With transition-state theory on r²SCAN+rVV10, we obtain for the reaction O-H* + MoCl5 → O-MoCl4* + HCl at a full inhibitor layer of ethanol (bound by EtOH + OH* → C2H5O* + H2O; 3.4 per nm²), less one molecule per cell, on amorphous SiO2 with 4.1×10¹⁴ OH/cm² (1.45 nm² supercell, gas pressure 10 Pa) (remark: not checked against measurements; from a constrained structure, not a true saddle; one patch of a glass that a learned potential made; the slab has a lower form; with estimated vibrations) an Arrhenius activation energy for reaction from the adsorbed state (400 °C) of 0.72 eV, a log10 of the prefactor of the reaction from the adsorbed state in s⁻¹ at 400 °C of 13.2, a log10 of the rate constant from the adsorbed state in s⁻¹ at 400 °C of 7.8 and a log10 of the reactive sticking coefficient at 400 °C of -2.2.